DFT results

[PBE+D3(BJ)] 3R-MoSSe [R3m]: calculated E_g^dir = 1.667 eV
[HSE06] CaCdCl4, 2D sheet, -3% uniaxial strain in its plane, at right angles to a shortest lattice vector: calculated E_g^dir = 5.598 eV
[PBEsol] Ag3AuIn4N4I4 [C2, #5], +2.4% uniaxial strain along [010] (remark: doubtful: the gap is so narrow that the bands may be crossed or inverted): calculated E_g^dir = 0.429 eV
[HSE06@PBE] Zr4S5Se3, 2D sheet, +1.6% biaxial strain in its plane: calculated E_g^dir = 1.856 eV